Computed values

When a two-dimensional (2D) nanosheet of tetradymite (Bi2Te2S) (R-3m, rhombohedral) (1 layer) is calculated with DFT-r2SCAN, the electron effective mass is 0.11 m₀.